Task: estimate the r²SCAN+rVV10 result for TiF4 on clean C54-TiSi2(001) (coverage 0.64 per nm², intact) (remark: the thin slab distorts; the surface is metastable, as it has a lower form).
Answer: min. d(Ti–Si), adsorbate Ti to surface Si 2.64 Å, min. d(F–Ti), adsorbate F to surface Ti 1.96 Å and largest adsorption-induced change in Ti-F bond length 0.270 Å

Q: What does rev-vdW-DF2 give for TiBr2(ads) on TiSi(210) (Si-term., b < c < a)?
A: The minimum bond length from adsorbed-species titanium to surface silicon is 2.43 Å, the shortest bond from adsorbate Ti to surface Ti is 2.87 Å, the minimum bond length from adsorbed-species bromine to surface titanium is 2.69 Å and the longest Ti–Br bond in the adsorbed species is 2.47 Å.